Simulation summary

[HSE06 hybrid DFT] wurtzite gallium nitride (P63mc), defect pair of a Ga vacancy and a Fe atom occupying a Ga lattice site, charge -3, spin 5/2, about C1 symmetry, nucleus: N with 1 Fe at 1.83 Å and 2 Ga at 1.85 to 1.86 Å, 1.83 Å from the atom with the most spin: isotropic ¹⁴N hyperfine coupling a = 6.91 MHz, axial ¹⁴N hyperfine coupling b (A∥ = a + 2b) = 1.42 MHz, quadrupole coupling eQVzz/h of ¹⁴N = 1.25 MHz, field-gradient asymmetry η = 0.74, net spin on the atom (in its Voronoi cell) = 0.349 electrons, net s spin on the atom (in its PAW sphere) = 0.015 electrons
[PBEsol (partly with r²SCAN force constants) + T-matrix and Boltzmann transport] 4H-SiC (P63mc), Pb on Si's site, 4H polytype, hexagonal (h) Si site, neutral, averaged over directions (remark: the same calculation in r2SCAN missed its lab check; rough, as it's largely extrapolated to long waves; from a small supercell, whose images affect the defect strongly): lattice thermal conductivity at 300 K (1e21 defects/cm³) = 35.9 W/(m K)
[HSE06 ΔSCF on r²SCAN+rVV10 geometries] β-Si3N4(0001) surface with 6.0 NH2 and 6.0 NH groups per nm², N atom (in C6H23HfN6Ti; bonded to 2 H and Hf; accepting an H bond from N) of the adsorbed product of the step Hf-N-H* + Ti(NMe2)4 → Hf-N-Ti(NMe2)3* + HNMe2 (earlier: HfCl4 binds at N-H and loses Cl as HCl, then NH3 replaces the grafted group's Cl with NH2, releasing HCl (three times)), adsorbate coverage of 0.67 per nm² (remark: not checked against measurements; the product may have lower forms): core-level N 1s binding-energy shift (relative to N bonded to 3 H in gaseous NH3) = -4.65 eV
[HSE06 ΔSCF on r²SCAN geometries] amorphous oxide with a metal composition of In:Ga:Zn = 1:2:1, In atom (with a share of the trapped electrons; neighbours O at 2.10, 2.30, 2.37 and 2.59 Å; nearest metal In at 2.76 Å; 1.81 Å from the defect) at an O vacancy (charge 0; the missing O was bonded to 3 In; nearest metals In at 1.8 Å, In at 2.0 Å, In at 2.6 Å, Ga at 3.4 Å and Ga at 4.0 Å) (remark: not checked against measurements; a learned potential made the glass; includes a lasting rearrangement of the glass): core-level In 3d binding-energy shift (relative to its element's mean in the defect-free film) = -0.57 eV
[ωB97X-D3(BJ)] gaseous MoClBr4, name: tetrabromochloromolybdenum: Hirshfeld charge on the Mo atom = 0.55 e, Hirshfeld charge on the Cl atom = -0.03 e, Hirshfeld charge on each Br atom = -0.13 e, Hirshfeld spin population on the Mo atom = 0.85, Hirshfeld spin population on the Cl atom = -0.01, Hirshfeld spin population on each Br atom = 0.04
[PBE0-D3(BJ)//ωB97X-D3(BJ)] gas-phase dissociative ionization e⁻ + Ir(hfac)(C2H4) → Ir(hfac) + C2H4⁺ + 2 e⁻, hfac: hexafluoroacetylacetonato (remark: not checked against measurements): thermochemical threshold energy at 0 K = 12.79 eV
[r2SCAN meta-GGA] amorphous oxide with a metal composition of In:Ga:Zn = 2:1:2, Ga atom (bonded to 4 O; 3.69 Å from the defect) at an O vacancy holding one H (charge -1; as H on metal; the missing O was bonded to 1 In, 1 Ga and 2 Zn; nearest metals Ga at 1.5 Å, In at 1.9 Å, Zn at 2.2 Å, In at 3.0 Å and In at 3.6 Å) (remark: such values missed their lab check; a learned potential made the glass; metals trap two of the electrons, and in HSE06 such forms are almost never as stable as charge +1): quadrupole coupling C_Q of ⁷¹Ga = 12.5 MHz, field-gradient asymmetry η = 0.84
[r2SCAN meta-GGA] W impurity at the Σ5 (210)[001] symmetric tilt grain boundary in face-centered cubic Ir, solute at the Ir site with the most free volume, 1 atom per 0.83 nm² (remark: this method missed its lab check): segregation energy from a substitutional site in bulk Ir (negative if bound) = 0.36 eV
[r2SCAN meta-GGA] cubic ruthenium aluminide (Pm-3m), Al-site Ta at the (110) generalized stacking fault, at the energy maximum along the [001] slip path, (remark: this method probably overstates the magnetism): magnetic moment of Ta (on the site nearest the fault plane) = 0.03 μB, magnetic moment of Ta (far from the fault) = 0.00 μB
[transition-state theory on rev-vdW-DF2//r²SCAN+rVV10] Cu native-oxide surrogate, Cu2O(100) with 5.6 bridging OH per square nanometer, reaction Ru(cymene)(chd) → Ru(cymene)* + chd (with one of the surface's OH pulled off it and onto the Ru in the product's settled form; Ru(cymene)(chd) = (1,3-cyclohexadiene)(p-cymene)ruthenium), lateral cell area 1.43 nm², under 10 Pa of gas (remark: this method missed its lab check on sticking probabilities; a higher saddle may lie on the way; a lower path may exist; crowded by its periodic images; the saddle may be that of another motion; with estimated vibrations): Arrhenius activation energy of the reaction from the adsorbed state (250 °C) = 2.45 eV, log10 of the rate constant of the reaction from the adsorbed state in s⁻¹ (250 °C) = -12.4
[harmonic transition-state theory on optB88-vdW//rev-vdW-DF2] surface dissociation step HCO* + * → CH* + O* on Al/Ni-terminated NiAl(110) (remark: the same calculation in rev-vdW-DF2 missed its lab check on barriers): log10 of the forward rate constant in s⁻¹ (200 °C) = 6.8, log10 of the forward rate constant in s⁻¹ (300 °C) = 7.8, log10 of the forward rate constant in s⁻¹ (400 °C) = 8.6, log10 of the backward rate constant in s⁻¹ (300 °C, per site at unit coverages) = -1.8
[r²SCAN on r²SCAN+rVV10 geometries] gaseous methoxo(methyl)bis(methylcyclopentadienyl)hafnium (Hf(MeCp)2Me(OMe)), C atom (bonded to H, 2 C and Hf; C-C 1.41 to 1.42 Å, C-Hf 2.53 Å; one of 4 alike), isolated molecule: Bader charge of C (ground state) = -0.22 e, Bader charge of C (with the core hole, counting its charge) = -1.29 e, range of the initial-state C 1s shifts over the like atoms (highest less lowest) = 0.14 eV